{"formula": "vanadium dioxide", "sg": "Pnma", "measured": "VO2 (P21/c): refractive index = 2.51 (at 630 nm)", "xc": "r²SCAN+U shifted to the HSE06 gap", "real part of the refractive index for E ∥ a at 589 nm": 2.34, "n_b(589 nm)": 2.07, "refractive index at 589 nm for light polarized along c": 2.48}
{"formula": "FeTi2(PO4)3", "sg": "R-3c", "xc": "r²SCAN+U shifted to the HSE06 gap", "refractive index at 589 nm (E ⊥ c)": 1.87, "refractive index at 589 nm for light polarized along c": 1.55}
{"formula": "C8H16CuN8Pt", "sg": "P-1", "xc": "r²SCAN+rVV10 shifted to the HSE06 gap", "n (λ = 589 nm, E at 47° to c)": 1.62, "589 nm refractive index along an indicatrix axis inclined at 23° to b": 1.73, "n (λ = 589 nm, E at 44° to c)": 1.78}
{"formula": "SrLaAgTe3", "sg": "P21/m", "xc": "r²SCAN+rVV10 shifted to the HSE06 gap", "n (λ = 589 nm, E at 8° to c)": 3.10, "refractive index at 589 nm nearly normal to the bc plane": 3.12, "n_b(589 nm)": 3.17}
{"formula": "uranyl hydroxide", "sg": "Cmce", "measured": "UO2(OH)2 (β, Pbca): refractive index = 1.78 (at 589 nm, greatest principal value), refractive index = 1.745 (at 589 nm, middle principal value)", "xc": "r²SCAN+rVV10 shifted to the HSE06 gap", "real part of the refractive index for E ∥ a at 589 nm": 1.95, "n_b(589 nm)": 2.09, "refractive index at 589 nm for light polarized along c": 1.91}
{"formula": "Np(SO4)2", "sg": "C2/m", "xc": "r²SCAN shifted to the HSE06 gap", "n_b(589 nm)": 1.75, "refractive index n at 34° from [100] (λ = 589 nm)": 1.86, "n (λ = 589 nm, E at 14° to c)": 2.01}
{"formula": "C12H12Cl2N2O4S", "sg": "P-1", "xc": "r²SCAN+rVV10 shifted to the HSE06 gap", "n_b(589 nm)": 1.65, "refractive index n at 34° from [100] (λ = 589 nm)": 1.88, "n (λ = 589 nm, E at 26° to c)": 1.98}
{"formula": "LiCa2PuO6", "sg": "P21/c", "xc": "r²SCAN shifted to the HSE06 gap", "n (λ = 589 nm, E at 4° to c)": 2.21, "n_b(589 nm)": 2.22, "refractive index at 589 nm nearly normal to the bc plane": 2.24}
{"formula": "C15H10F3NO2", "sg": "P21", "xc": "r²SCAN+rVV10 shifted to the HSE06 gap", "RI (λ = 589 nm, ⊥ ab plane)": 1.78, "n_b(589 nm)": 1.95, "real part of the refractive index for E ∥ a at 589 nm": 2.00}
{"formula": "Sr2Cu2HfS5", "sg": "C2/m", "xc": "r²SCAN shifted to the HSE06 gap", "refractive index n at 10° from [100] (λ = 589 nm)": 2.60, "n_b(589 nm)": 2.84, "RI at 589 nm (close to the ab-plane normal)": 2.87}
{"formula": "C26H16N8O2", "sg": "P-1", "xc": "r²SCAN+rVV10 shifted to the HSE06 gap", "n (λ = 589 nm, E at 41° to c)": 1.32, "refractive index n at 34° from [100] (λ = 589 nm)": 2.02, "589 nm refractive index along an indicatrix axis inclined at 42° to b": 3.32}
{"formula": "ICl2", "sg": "P1", "xc": "r²SCAN+rVV10 shifted to the HSE06 gap", "refractive index n at 13° from [100] (λ = 589 nm)": 1.98, "589 nm refractive index along an indicatrix axis inclined at 18° to b": 2.44, "n (λ = 589 nm, E at 21° to c)": 2.79}
{"formula": "FrCoVF6", "sg": "C2/m", "xc": "r²SCAN+U shifted to the HSE06 gap", "refractive index at 589 nm for light polarized along c": 1.54, "index of refraction for 589 nm light polarized perpendicular to the bc-plane": 1.56, "n_b(589 nm)": 1.57}
{"formula": "CuMn2(PO4)3", "sg": "P-1", "xc": "r²SCAN+U shifted to the HSE06 gap", "589 nm refractive index along an indicatrix axis inclined at 44° to b": 2.02, "n (λ = 589 nm, E at 11° to c)": 2.10, "refractive index n at 30° from [100] (λ = 589 nm)": 2.14}
{"formula": "Ac2CuO4", "sg": "I4/mmm", "xc": "r²SCAN shifted to the HSE06 gap", "refractive index at 589 nm (E ⊥ c)": 2.90, "refractive index at 589 nm for light polarized along c": 2.20}
{"formula": "TaMoS4", "sg": "Cmm2", "xc": "r²SCAN+rVV10 shifted to the HSE06 gap", "real part of the refractive index for E ∥ a at 589 nm": 3.31, "n_b(589 nm)": 2.42, "refractive index at 589 nm for light polarized along c": 3.01}
{"formula": "NiCoCl4", "sg": "P2/m", "xc": "r²SCAN+U+rVV10 shifted to the HSE06 gap", "RI (λ = 589 nm, ⊥ ab plane)": 1.89, "real part of the refractive index for E ∥ a at 589 nm": 1.96, "n_b(589 nm)": 1.96}
{"formula": "Tl2PrScTe4", "sg": "P2/m", "xc": "r²SCAN+rVV10 shifted to the HSE06 gap", "n_b(589 nm)": 3.89, "n (λ = 589 nm, E at 8° to c)": 3.93, "refractive index at 589 nm nearly normal to the bc plane": 4.03}
{"formula": "BaV2TeO8", "sg": "C2/m", "xc": "r²SCAN shifted to the HSE06 gap", "refractive index n at 25° from [100] (λ = 589 nm)": 2.26, "n (λ = 589 nm, E at 22° to c)": 2.31, "n_b(589 nm)": 2.42}
{"formula": "W3Te4Se2", "sg": "P-6m2", "xc": "r²SCAN+rVV10 shifted to the HSE06 gap", "refractive index at 589 nm (E ⊥ c)": 4.71, "refractive index at 589 nm for light polarized along c": 3.54}
{"formula": "SrYNpO6", "sg": "P-31c", "xc": "r²SCAN shifted to the HSE06 gap + spin-orbit coupling", "refractive index at 589 nm (E ⊥ c)": 2.10, "refractive index at 589 nm for light polarized along c": 1.94}
{"formula": "BaTi2F11", "sg": "Ima2", "xc": "r²SCAN shifted to the HSE06 gap", "real part of the refractive index for E ∥ a at 589 nm": 1.52, "n_b(589 nm)": 1.50, "refractive index at 589 nm for light polarized along c": 1.61}
{"formula": "LiBi2TaS6", "sg": "R3", "xc": "r²SCAN shifted to the HSE06 gap", "refractive index at 589 nm (E ⊥ c)": 4.44, "refractive index at 589 nm for light polarized along c": 3.86}
{"formula": "MnTaWO6", "sg": "P42nm", "xc": "r²SCAN+U shifted to the HSE06 gap", "refractive index at 589 nm (E ⊥ c)": 3.06, "refractive index at 589 nm for light polarized along c": 2.55}